Simulation summary

We ran r2SCAN ΔSCF on HSE06 geometries on an O atom (bonded to 2 Al at 1.73 to 1.83 Å with an angle of 131°; 4.6 Å from the defect's centre; 2.7 Å into the amorphous Al2O3 from the interface) at an As vacancy (charge +3; 1.9 Å into the In0.5Ga0.5As from the interface) in a stack of Al₂O₃ on In₀.₅Ga₀.₅As(001) (cation-term.) (remark: atoms' shifts narrowly missed their lab check; one small model of the interface; the alloy is an ordered stand-in; includes a wider rearrangement of the stack; a bond of the stack has broken; not converged with the cell's size) and found that its XPS binding-energy shift of O 1s from the same atom's defect-free value is 0.63 eV. We ran LAK ΔSCF on r2SCAN geometries on an O atom (bonded to 3 Hf at 2.06 to 2.10 Å; 3.5 Å into the monoclinic HfO2(010) from the electrode's outer plane) in a stack of monoclinic HfO2(010) between Mo(110) electrodes (remark: atoms' shifts narrowly missed their lab check; one small model of the interface; the shift's zero is unsure by a few tenths of an eV) and found that its O 1s BE shift (reference: mean peak position in monoclinic HfO₂(010), 3–5.5 Å from the metal) is -0.11 eV. We ran PBEsol ΔSCF on HSE06 geometries on an O atom (bonded to 1 H at 0.99 Å, 1 Ga at 1.88 Å and 1 In at 2.23 Å; bonded to the added H; 3.8 Å into the amorphous InGaZnO4 from the interface) at interstitial H (charge +1; 4.7 Å into the amorphous InGaZnO4 from the interface) in a stack of amorphous Al2O3 on amorphous InGaZnO4 (remark: atoms' shifts narrowly missed their lab check; one small model of the interface; includes a wider rearrangement of the stack; not converged with the cell's size) and found that its E_B − ⟨E_B⟩ for O 1s (average taken inside the amorphous InGaZnO₄ without the defect) is 1.63 eV and its initial-state component of the O 1s binding-energy shift, referenced to the average peak position inside the pristine a-InGaZnO₄ is 0.77 eV. When an O atom (bonded to 3 Al at 1.80 to 1.86 Å; 4.1 Å from the defect's centre; 2.8 Å into the amorphous Al2O3 from the interface) at interstitial H (charge -1; 0.1 Å into the amorphous HfO2 from the interface) in a stack of amorphous Al₂O₃ with an amorphous HfO₂ overlayer is calculated with r2SCAN ΔSCF on HSE06 geometries (remark: atoms' shifts narrowly missed their lab check; one small model of the interface; includes a wider rearrangement of the stack), the XPS binding-energy shift of O 1s from the same atom's defect-free value is -0.11 eV. We ran PBEsol ΔSCF on r2SCAN+rVV10 geometries on an O atom (bonded to C and Hf; accepting an H bond from O; one of 4 alike) of intact adsorbed Hf(OMe)4 on TiN(111), with a full layer of O in the places of the next N, and H on one O in three (coverage 1.08 per nm²) (remark: not checked against measurements; an idealized termination; the hole is probably overscreened in this small cell) and found that its core-level O 1s binding-energy shift (relative to O bonded to C and Hf in gaseous Hf(OMe)4, after adding the adsorbate-free surface's work function) is -0.68 eV. We ran r2SCAN ΔSCF on a complex of a tin-on-silicon substitution and a fluorine interstitial in α-quartz SiO₂ (charge -1, atom: O with 1 Si at 1.59 Å and 1 Sn at 1.96 Å, 2.0 Å from the defect) (remark: such values missed their lab check) and found that its ΔE_B(O 1s) relative to the perfect crystal is -2.23 eV, its initial-state contribution to the O 1s core-level shift relative to the perfect crystal is -1.68 eV and its final-state term of the O 1s CLS (referenced to the defect-free bulk) is -0.55 eV. When an O atom (bonded to C, and to Ru of the surface) of intact adsorbed acetic acid on Ru(0001)-(2×2) with 0.25 ML of O in hcp sites (surface coverage 0.99 nm⁻²) is calculated with RPBE ΔSCF on r2SCAN+rVV10 geometries (remark: not checked against measurements), the ΔE_B(O 1s) relative to C-bonded O in AcOH gas with the surface's pre-adsorption work function added is -1.05 eV. When an aluminum-on-tin substitution in cassiterite (SnO₂) (charge -1, atom: O with 1 Al at 1.95 Å and 2 Sn at 2.04 to 2.06 Å, 2.0 Å from the defect) is calculated with HSE06 ΔSCF on r2SCAN geometries (remark: such values missed their lab check), the ΔE_B(O 1s) relative to the perfect crystal is -0.75 eV. When an O atom (neighbours Ga at 1.89 Å (which has 4 O), Ga at 1.89 Å (4 O), Ga at 1.91 Å (5 O)) in amorphous In-Ga oxide (In:Ga = 1:5) (defect-free, quenched sample 1) is calculated with LAK ΔSCF on r2SCAN geometries (remark: not checked against measurements; a learned potential made the glass), the E_B(O 1s) − ⟨E_B(O 1s, defect-free film)⟩ is 0.24 eV. When an O atom (neighbours Zn at 1.90 Å (which has 4 O), Zn at 1.99 Å (5 O), In at 2.18 Å (5 O), Ga at 2.19 Å (5 O)) in a-InGaZnO (In:Ga:Zn = 2:1:3) (quenched structure 2, no defects) is calculated with HSE06 ΔSCF on r2SCAN geometries (remark: not checked against measurements; a learned potential made the glass), the E_B(O 1s) − ⟨E_B(O 1s, defect-free film)⟩ is -0.58 eV. We ran r2SCAN ΔSCF on an O atom (neighbours Ga at 1.83 Å (which has 4 O), Zn at 1.88 Å (3 O), Zn at 1.90 Å (3 O); 3.32 Å from the defect) at an O vacancy holding one H (charge +1; as H on metal; the missing O was bonded to 1 In and 2 Zn; nearest metals Zn at 1.8 Å, In at 2.2 Å, Zn at 2.9 Å, Ga at 3.1 Å and Ga at 3.2 Å) in InGaZnO₄ (amorphous, low density, 5.24 g/cm³) (remark: not checked against measurements; a learned potential made the glass; without the cell's charged background, about 0.2 eV higher per unit of positive charge) and found that its E_B(O 1s) − ⟨E_B(O 1s, defect-free film)⟩ is 0.93 eV. We ran HSE06 ΔSCF on r2SCAN geometries on an O atom (of a hydroxyl; neighbours Zn at 1.93 Å (which has 4 O), Zn at 2.06 Å (4 O); H at 0.988 Å; 0.99 Å from the defect) at interstitial H (charge -1; as a hydroxyl; nearest metals Zn at 2.4 Å, Zn at 2.4 Å, Zn at 2.6 Å, Zn at 2.6 Å and Zn at 3.3 Å) in gallium zinc oxide (amorphous, 1 Ga per 5 Zn) (remark: a learned potential made the glass; it may ionize in a larger cell; metals trap two of the electrons, and in HSE06 such forms are almost never as stable as charge +1; includes a lasting rearrangement of the glass; without the cell's charged background, about 0.2 eV higher per unit of positive charge) and found that its E_B(O 1s) − ⟨E_B(O 1s, defect-free film)⟩ is 0.41 eV. We ran r2SCAN ΔSCF on HSE06 geometries on an O atom (bonded to 2 Si at 1.59 to 1.61 Å with an angle of 148°; 1.6 Å into the amorphous SiO2 from the Si/SiO2 interface at the channel's lower face) in a stack of Al₂O₃/SiO₂ gate stack on Si(001) (remark: atoms' shifts narrowly missed their lab check; one small model of the interface) and found that its O 1s core-level shift relative to the mean binding energy inside the amorphous SiO₂ on the channel's top face is -0.54 eV. When an O atom (bonded to 2 Si at 1.62 to 1.63 Å with an angle of 125°; 6.1 Å into the amorphous SiO2 from the interface) in a stack of nitrided SiO2 on 4H-SiC(11-20) is calculated with PBEsol ΔSCF on HSE06 geometries (remark: atoms' shifts narrowly missed their lab check; one small model of the interface), the E_B − ⟨E_B⟩ for O 1s (average taken inside the amorphous SiO₂) is -0.14 eV, the initial-state (IS) term of the O 1s core-level shift (CLS) with the mean line inside the amorphous SiO₂ taken as zero is -0.14 eV and the core-hole screening contribution to the O 1s shift with respect to the average line in the interior of the amorphous SiO₂ is 0.00 eV. When an oxygen self-interstitial in monoclinic ZrO₂ (P2₁/c, #14) (charge 0, on the O site with 3 Zr at 2.05 to 2.16 Å, atom: O with 1 O at 1.48 Å and 3 Zr at 2.17 to 2.30 Å, bonded to the defect's own O) is calculated with HSE06 ΔSCF on r2SCAN geometries (remark: such values missed their lab check), the O 1s core-level shift relative to the same site in the perfect crystal is 2.82 eV and the O 1s XPS chemical shift vs. the mean of all oxygen sites in the defect-free crystal is 2.57 eV. When a boron-on-magnesium substitution in rock-salt MgO (charge -1, atom: O with 5 Mg at 1.96 to 2.05 Å, 3.0 Å from the defect) is calculated with HSE06 ΔSCF on r2SCAN geometries (remark: such values missed their lab check), the ΔE_B(O 1s) relative to the perfect crystal is -1.33 eV.